Simulation summary

Within HSE06-D3(BJ)//r2SCAN+rVV10 with a ωB97M-V cluster correction, the etch step (*Si)2(*SiCl)Si• + CF4(g) → (*Si)2(*SiCl)SiF + CF3(g) (the dangling bond taking F from CF4) on Si(100)-(2×1), with one Cl on each dimer atom (1.18 nm² cell) (remark: not checked against measurements) is found to have an E_ads of the reactant (negative if bound) of -0.12 eV, an energy of reaction for infinitely separated reactants and products of -0.14 eV, a reaction energy ΔE_r (free reactants to adsorbed products, desorption excluded) of -0.27 eV and a desorption energy of the gas-phase product of 0.13 eV.

Within RPBE//r2SCAN+rVV10, the etch step (*O)Si(CH3)3 + H2O(g) → *OH + Si(CH3)3(OH)(g) (H2O breaking the last Si-O back bond) on α-cristobalite SiO2(101) with 4.9 single silanols per nm² (1.63 nm² cell) (remark: not checked against measurements) is found to have an E_ads of the reactant (negative if bound) of -0.13 eV, an energy of reaction for infinitely separated reactants and products of 0.06 eV, a reaction energy ΔE_r (free reactants to adsorbed products, desorption excluded) of -0.30 eV and a desorption energy of the gas-phase product of 0.36 eV.